Computed values

At the DD-r2SCAN level, a Be substitutional on Ga neighboring a missing As atom in zinc-blende GaAs [F-43m] (net moment 1 μB in the +1 state and 0 μB in the 0 state, metastable atomic configuration in the +1 and 0 states) (remark: one charge is never the lowest (negative U); one vibration describes it poorly; such values missed their lab check) shows an effective phonon frequency ħΩ for charge state +1 in the +1/0 configuration coordinate diagram of 9 meV, a HR factor, q = 0, starting at the q = +1 geometry of 57, an effective phonon frequency ħΩ for charge state 0 in the +1/0 configuration coordinate diagram of 13 meV and an emission FWHM at 0 K for electron capture in charge state +1 of 0.14 eV.

According to r2SCAN, a Ca substitutional on Ga neighboring a P substitutional on N in alpha-GaN (overall spin moment 0 μB when the defect charge is +3, 1 μB when it is +2, metastable arrangement when it is +2) (remark: it has rearranged away from the named sites; one charge is never the lowest (negative U); the same atoms are lower as another defect; one vibration describes it poorly; such values missed their lab check) has an effective phonon frequency ħΩ for charge state +3 in the +3/+2 configuration coordinate diagram of 41 meV and an effective phonon frequency ħΩ for charge state +2 in the +3/+2 configuration coordinate diagram of 36 meV.